Compound & Symmetry & Case & Theory & Remark & Result \\
\hline
ordered Zr2In0.5Ga0.5 & C2/m & - & DFT-PBEsol & without LO-TO splitting & highest zone-center phonon frequency 208 cm-1 \\
NaCa2SbO & P4/mmm & - & DFT (LDA) & - & shear modulus (Hill average) 50.04 GPa; Young's modulus (Hill average) 118.8 GPa; elastic constant C11 131.5 GPa; elastic constant C12 38.29 GPa; elastic constant C13 27.13 GPa \\
Sc2Te2Se & Cc & +1.5% shear strain between [010] and [001] & rSCAN & - & calculated band gap 0.75 eV \\
Al4TeSeS2Br4 & P1 & - & optB88-vdW & - & volume 28.9 Å³/atom \\
MgYZr2C & P4/mmm & - & DFT-PBEsol & - & lowest optical phonon at the zone centre (negative if imaginary) 135.4 cm⁻¹; resistivity from phonons at 300 K (in the basal plane) 58.01 μΩ cm; resistivity from phonons at 300 K (along c) 38.24 μΩ cm; electron-phonon coupling constant λ 0.510; electrons' mean free path at 300 K 3.840 nm \\
Ti3ZnGa3Ge2 & P-62m & at the lattice parameters of Sc3ZnGa3Ge2 & DFT-r2SCAN & - & mean distance to the nearest neighbour 2.607 Å; mean distance from the Ti site to its 11 nearest neighbours 2.962 Å \\
Ta2MoAu & Fm-3m & - & MACE-MPA-0 (machine-learned potential) & without LO-TO splitting & highest zone-center phonon frequency 180 cm-1 \\
Ag2CdSiS4 & I-42m & - & DFT-r2SCAN & doubtful: two programs disagree under PBEsol & lattice thermal conductivity along the c axis at 300 K 0.533 W/(m K) \\